DFT results

| compound | symmetry | case | theory | remark | result |
|---|---|---|---|---|---|
| BiSbSc2Ti2 | I4mm | - | vdW-DF3-opt2 | doubtful: it includes the strain energy of another functional's geometry | ΔE_f -0.6 eV atom⁻¹ |
| LiVRhTl | F-43m | - | HSE06 | - | cell volume per atom 15 Å³/atom |
| MgCdCoAs2O8 | P1 | +0.8% biaxial strain in the (001) plane | r2SCAN | doubtful | hole eff. mass (directional harmonic avg.) 5.361 mₑ |
| MoN3Ti2 | Immm | - | r2SCAN | - | ΔE_f -1.4 eV atom⁻¹ |
| B4Ti3V | Cm | - | HSE06 | - | calculated E_g 0.0 eV |
| Ag4Ge2HgO7 | Cc | - | HSE06 | - | calculated E_g 0.9 eV |
| Ba8Cd3Cu3Zn2 | P1 | - | r2SCAN+D3(BJ)-ATM | - | ΔE_f -0.1 eV atom⁻¹ |
| Fe3NiO6 | Cmmm | - | HSE06 | - | cell volume per atom 10 Å³/atom |
| Li8Pt | I4/mmm | - | HSEsol | - | electronic density of states near the Fermi level (within about 0.2 eV) 0.320 states/eV per atom |
| BiCl6CoRb | P312 | collinear AFM, moments changing sign from one (0001) plane to the next | PBEsol | - | magnetic moment 0.0 μB per atom |
| Ge2S2SnTe | P-3m1 | - | HSE06 | - | calculated direct band gap 0.230 eV |
| AlMg2Ti | P4/mmm | - | PBEsol | without LO-TO splitting | highest-frequency Γ mode without LO–TO splitting 327 cm^-1 |
| EuPd4Sn4Sr | P4mm | - | r2SCAN | - | magnetic moment 0.7 μB per atom |
| CaO4Ti2 | Cmcm | - | GFN1-xTB (tight binding) | - | electronic density of states near the Fermi level (within about 0.4 eV) 0.847 states/eV per atom |
| orthorhombic zinc silicon nitride | - | [001]–[100] shear strain: +3% | MS-B86bl | - | calculated direct band gap 3.822 eV |
| BGa3InSb5 | R3m | - | PBEsol | - | calculated E_g 0.0 eV |